Simulation summary

wurtzite-stannite Cu2CdGeS4 (Pmn21), on the r2SCAN structure
functional: PBEsol-1/2
calculated Eg (direct): 1.49 eV
lab value: band gap = 2.05 eV (orthorhombic)

ferberite (FeWO4) (P2/c)
functional: r2SCAN+D3
remark: D3 may have made this false
calculated Eg (direct): 0.58 eV